Computed values

Crystal	Space group	Case	Method	Remark	Result
aqueous [As(C2H4NO2)2(OH)]	-	seesaw, singlet, ligand bound by 2 amine N and 1 carboxyl O; ligand, in any protonation state: glycinate	ωB97M-V/SMD//B3LYP-D4 with 12 explicit outer waters	a species may have a lower form	net intrinsic atomic orbital charge of the outer-sphere water molecules -0.27 e
single Au adatom at a close-packed step of Ag(100)	-	-	GGA-PBEsol	-	E(step foot) − E(terrace) -0.278 eV
wurtzite GaN	P63mc	Be on Ga's site next to Sn on Ga's site, in its lowest form at each charge	HSE	not checked against measurements	ΔE^f (q = 0, hydrostatic, ΔV/V_0 = -1.5%) -24 meV; ΔE^f (q = 0, hydrostatic, ΔV/V_0 = +1.5%) 20 meV; formation enthalpy change of the defect in charge state 0 with -2% equibiaxial strain in the (001) plane -53 meV; formation enthalpy change of the defect in charge state 0 with +2% equibiaxial strain in the (001) plane 18 meV; formation energy at -1% strain under [100] uniaxial stress relative to the unstrained crystal, charge state 0, energetically most favourable orientation -10 meV; formation energy at +1% strain under [100] uniaxial stress relative to the unstrained crystal, charge state 0, energetically most favourable orientation 3 meV
Cl substituted at Co sites of the B20 CoSi(001)/Ru(0001) coincidence interface	-	most stable site, solute coverage 1 per 0.96 nm², surface-cell ratio 5:15, rotation angle 11.6°, Ru strain 2.5% and -1.4%	r²SCAN	an idealized interface, with no sites tried inside the Ru; r2SCAN probably overstates its magnetism; may not be fully relaxed; the host has moments that may be an artifact; the interface was relaxed in a higher electronic state	shortest Cl–Si interatomic distance involving the solute 2.12 Å; shortest Cl–Co interatomic distance involving the solute 2.17 Å; shortest Cl–Ru interatomic distance involving the solute 2.23 Å; q_Bader of the Cl solute -0.80 e; Voronoi polyhedral volume of the Cl solute atom 13.7 Å^3